First-principles data

With HISS+SOC, we obtain for BaIn2TeSe3 (C2) (-1% isotropic strain within the (100) plane) a theoretical bandgap energy of 2.6 eV.
With DFT-HSE06, we obtain for YNiZn4 (R3m) (on the lattice of YPdZn4) a theoretical bandgap energy of 0.0 eV.
With DFT-r2SCAN, we obtain for lead sulphide (P21/m) (external pressure of 3 GPa) a theoretical bandgap energy of 0.8 eV. Measurements on PbS (cubic, Fm-3m) at ambient pressure find a band gap of 0.41 eV (298 K).
Calculations on ordered Co2Si0.5Ge0.5 (P4/mmm) with DFT-HSE06 yield a theoretical bandgap energy of 0.0 eV.
With HISS, we obtain for CaCuGe (P-6m2) (on the lattice of SrCuGe) a theoretical bandgap energy of 0.0 eV.
Calculations on Cs2Al2P2S (C2/m) (+2% biaxial (001) strain at constant perpendicular cell length) with DFT-PBEsol yield a theoretical bandgap energy of 1.8 eV.
With N12, we obtain for CoSnSb (F-43m) a theoretical bandgap energy of 0.0 eV.
With DFT-HSE06, we obtain for NbTi2Ru3 (P4/mmm) a theoretical bandgap energy of 0.0 eV.
Calculations on Zr4Ta3TiGe4 (I-42m) with DFT-HSE06 yield a theoretical bandgap energy of 0.0 eV.
Calculations on CsTlBa2Br6 (R3) with DFT-HSE06 yield a theoretical bandgap energy of 5.3 eV.
Calculations on Ta2TiSi3C6 (P3m1) with HISS yield a theoretical bandgap energy of 0.0 eV.
With DFT-HSE06, we obtain for Nb5Mo (P4/mmm) a theoretical bandgap energy of 0.0 eV.